Within DFT-PBEsol, ordered Mg0.5Zn0.5Te (R-3m, #166) is found to have a formation energy of -0.45 eV/atom. LiMo3Se6 (P-3m1, #164) was studied in PBE+D3(BJ), where its formation energy equals -0.52 eV/atom. Within DFT-r2SCAN, W2TeS6O3 (Cmmm, #65) (remark: doubtful: it includes the strain energy of another functional's geometry) is found to have a formation energy of -0.46 eV/atom. Within SevenNet-l3i5 (machine-learned potential), SrHfI2 (P-3m1, #164) is found to have a formation energy of -0.55 eV/atom.